Simulation summary

Task: estimate the DFT (r2SCAN) result for cubic PdAlSi (#216).
Answer: volume-normalized absorption cross section of a small nanosphere in water (400–700 nm) 24 μm²/μm³ and volume-normalized absorption cross section of a small nanosphere in water (700–1350 nm) 3.8 μm²/μm³

Q: What does DFT (r2SCAN) give for CaY2Rh9 (R-3m)?
A: The volume-normalized absorption cross section of a small nanosphere in water (400–700 nm) is 13 μm²/μm³ and the volume-normalized absorption cross section of a small nanosphere in water (700–1350 nm) is 3.4 μm²/μm³.

Q: What does DFT (r2SCAN) give for tetragonal NiAuAl₄ (#123)?
A: The volume-normalized absorption cross section of a small nanosphere in water (400–700 nm) is 23 μm²/μm³ and the volume-normalized absorption cross section of a small nanosphere in water (700–1350 nm) is 2.4 μm²/μm³.

Q: What does DFT (r2SCAN) give for tetragonal V₅WSi₂ (#115)?
A: The volume-normalized absorption cross section of a small nanosphere in water (400–700 nm) is 9.6 μm²/μm³ and the volume-normalized absorption cross section of a small nanosphere in water (700–1350 nm) is 3.6 μm²/μm³.

Task: estimate the DFT (r2SCAN) result for NbRh4Ga5 (P4/mmm).
Answer: volume-normalized absorption cross section of a small nanosphere in water (400–700 nm) 16 μm²/μm³ and volume-normalized absorption cross section of a small nanosphere in water (700–1350 nm) 5.3 μm²/μm³

Q: What does DFT (r2SCAN) give for monoclinic Y₆C₂PS₃ (#12)?
A: The volume-normalized absorption cross section of a small nanosphere in water (400–700 nm) is 12 μm²/μm³ and the volume-normalized absorption cross section of a small nanosphere in water (700–1350 nm) is 10 μm²/μm³.

Q: What does DFT (r2SCAN) give for orthorhombic SrLa₂Pd₄As₄ (#47)?
A: The volume-normalized absorption cross section of a small nanosphere in water (400–700 nm) is 14 μm²/μm³ and the volume-normalized absorption cross section of a small nanosphere in water (700–1350 nm) is 6.2 μm²/μm³.

Q: What does DFT (r2SCAN) give for cubic NiMn₂S₄ (#227)?
A: The volume-normalized absorption cross section of a small nanosphere in water (400–700 nm) is 18 μm²/μm³ and the volume-normalized absorption cross section of a small nanosphere in water (700–1350 nm) is 11 μm²/μm³.

Q: What does DFT (r2SCAN) give for NbMoB (Cmcm)?
A: The volume-normalized absorption cross section of a small nanosphere in water (400–700 nm) is 9.7 μm²/μm³ and the volume-normalized absorption cross section of a small nanosphere in water (700–1350 nm) is 4.2 μm²/μm³.

Task: estimate the DFT (r2SCAN) result for LaPt4Zn (Cmmm).
Answer: volume-normalized absorption cross section of a small nanosphere in water (400–700 nm) 15 μm²/μm³ and volume-normalized absorption cross section of a small nanosphere in water (700–1350 nm) 4.9 μm²/μm³

Q: What does DFT (r2SCAN) give for tetragonal MgVPd₂ (#123)?
A: The volume-normalized absorption cross section of a small nanosphere in water (400–700 nm) is 17 μm²/μm³ and the volume-normalized absorption cross section of a small nanosphere in water (700–1350 nm) is 3.5 μm²/μm³.

Task: estimate the DFT (r2SCAN) result for trigonal In₂Ga₇ (#162).
Answer: volume-normalized absorption cross section of a small nanosphere in water (400–700 nm) 5.0 μm²/μm³ and volume-normalized absorption cross section of a small nanosphere in water (700–1350 nm) 1.9 μm²/μm³